GGA-PBEsol gives PdV in Pmma, no. 51 a resistivity ρ at 300 K of 29 μΩ cm.
r²SCAN gives ScAl2Si in I-4m2 a resistivity ρ at 300 K of 14 μΩ cm.